Calculated properties

O/Rh(111) after exposure to 1000 L of O2 at 250 K
functional: PET-MAD (a learned potential)
differential adsorption energy ΔE_diff of the last O adatoms: -1.60 eV
average O adsorption energy: -2.44 eV

oxygen on a monolayer of Mo on W(110), after 3 L of O2 at 300 K
functional: r²SCAN (VASP)
differential adsorption energy ΔE_diff of the last O adatoms: -4.48 eV
average O adsorption energy: -4.37 eV

oxygen adsorbed on a single atomic layer of platinum on iridium (111) after a dose of 10 langmuir of O2 at 450 kelvin
functional: r²SCAN (VASP)
differential adsorption energy ΔE_diff of the last O adatoms: -0.727 eV
average O adsorption energy: -0.66 eV

O/Mo(110) after exposure to 1000 L of O2 at 250 K
functional: the mean of r²SCAN and BEEF-vdW
differential adsorption energy ΔE_diff of the last O adatoms: -3.22 eV
average O adsorption energy: -3.78 eV